HSE06 gives AlKMg<sub>2</sub>Se<sub>4</sub> (I-42m) a calculated VBM–CBM gap of 2.98 eV.
r2SCAN predicts that Mn<sub>4</sub>Sb<sub>3</sub>Te (P-6m2) has a calculated VBM–CBM gap of 0.00 eV.
HSE06 predicts that GeKP (P6<sub>3</sub>mc) has a calculated VBM–CBM gap of 1.37 eV.
r2SCAN gives CdCs<sub>2</sub>F<sub>4</sub> (I4/mmm) a calculated VBM–CBM gap of 4.89 eV.